{"formula": "the gas-phase dissociative electron attachment e⁻ + SnMe3(NMe2) → SnMe3 + NMe2⁻", "xc": "CCSD(T)//ωB97X-D3(BJ)", "remark": "not checked against measurements", "thermodynamic energy threshold E_thr at 0 K [eV]": 2.32}
{"formula": "the gas-phase dissociative electron attachment e⁻ + PtF(acac) → Pt(acac) + F⁻", "case": "acac: acetylacetonato", "xc": "B2GP-PLYP-D3(BJ)//ωB97X-D3(BJ)", "remark": "not checked against measurements", "thermodynamic energy threshold E_thr at 0 K [eV]": 1.05}
{"formula": "gas-phase ion-pair formation e⁻ + Ni(EtCp)H → NiH⁺ + EtCp⁻ + e⁻", "xc": "CCSD(T)//ωB97X-D3(BJ)", "remark": "not checked against measurements", "thermodynamic energy threshold E_thr at 0 K [eV]": 10.01}
{"formula": "gas-phase dissociative ionization e⁻ + AlMe2(Me-amd) → AlMe2 + Me-amd⁺ (rearranged) + 2 e⁻", "case": "Me-amd: N,N'-dimethylacetamidinato", "xc": "CCSD(T)//ωB97X-D3(BJ)", "remark": "not checked against measurements", "thermodynamic energy threshold E_thr at 0 K [eV]": 13.44}